Simulation summary

- intermetallic NdNiRu in #74, (011) surface: DFT-r2SCAN (remark: on (011), next to Nd and Ni) final-state energy for H2S dissociation onto adjacent sites (r2SCAN) -3.10 eV
- LaPd2Ga in Pnma, (101) surface: DFT-r2SCAN (remark: on (101), S next to Ga and La, H to La and Pd) final-state energy for H2S dissociation onto adjacent sites (r2SCAN) -1.81 eV
- intermetallic La3Pt4In4 in #71, (011) surface: DFT-r2SCAN (remark: on (011), S next to La, H to Pt) final-state energy for H2S dissociation onto adjacent sites (r2SCAN) -2.05 eV
- Fe2Pt3 in Fdd2, (100) surface: DFT-r2SCAN (remark: on (100), S next to Fe and Pt, H to Pt) final-state energy for H2S dissociation onto adjacent sites (r2SCAN) -2.17 eV
- intermetallic Zr7Pt3 in #186, (10-10) surface: DFT-r2SCAN (remark: on (10−10), next to Zr) final-state energy for H2S dissociation onto adjacent sites (r2SCAN) -3.46 eV
- intermetallic Sc6Ni5Ru in #65, (010) surface: DFT-r2SCAN (remark: on (010), next to Ni and Sc) final-state energy for H2S dissociation onto adjacent sites (r2SCAN) -2.93 eV
- lanthanum platinum gallium silicide (La2Pt3GaSi4) in #115, (100) surface: DFT-r2SCAN (remark: on the LaPtGaSi2 side of (100), S next to La, H to La and Si) final-state energy for H2S dissociation onto adjacent sites (r2SCAN) -1.30 eV
- L12 YPd3 in #221, (111) surface: DFT-r2SCAN (remark: on (111), S next to Pd and Y, H to Pd) final-state energy for H2S dissociation onto adjacent sites (r2SCAN) -1.80 eV
- W2NiB2 in Immm, (112) surface: DFT-r2SCAN (remark: on (112), next to W) final-state energy for H2S dissociation onto adjacent sites (r2SCAN) -2.15 eV
- intermetallic BaPt in #194, (10-10) surface: DFT-r2SCAN (remark: on (10−10), S next to Ba, H to Pt) final-state energy for H2S dissociation onto adjacent sites (r2SCAN) -2.18 eV
- TmPd2Si in Pnma, (101) surface: DFT-r2SCAN (remark: on (101), S next to Tm, H to Pd and Tm) final-state energy for H2S dissociation onto adjacent sites (r2SCAN) -1.94 eV
- intermetallic La2PdGa7 in #99, (112) surface: DFT-r2SCAN (remark: on the PdGa side of (112), S next to La and Pd, H to Ga, La and Pd) final-state energy for H2S dissociation onto adjacent sites (r2SCAN) -1.57 eV
- intermetallic YPt3Al2 in #74, (101) surface: DFT-r2SCAN (remark: on (101), S next to Al and Y, H to Pt) final-state energy for H2S dissociation onto adjacent sites (r2SCAN) -2.27 eV
- NbWNi6 in Pmm2, (100) surface: DFT-r2SCAN (remark: on the WNi3 side of (100), S next to Ni and W, H to Ni) final-state energy for H2S dissociation onto adjacent sites (r2SCAN) -3.81 eV
- Pa3Pd7P4 in C2/m, (112) surface: DFT-r2SCAN (remark: on (112), S next to Pa, H to Pa and Pd) final-state energy for H2S dissociation onto adjacent sites (r2SCAN) -1.63 eV
- nickel hafnium silicide (Ni2HfSi) in #62, (101) surface: DFT-r2SCAN (remark: on (101), S next to Hf and Ni, H to Si) final-state energy for H2S dissociation onto adjacent sites (r2SCAN) -2.57 eV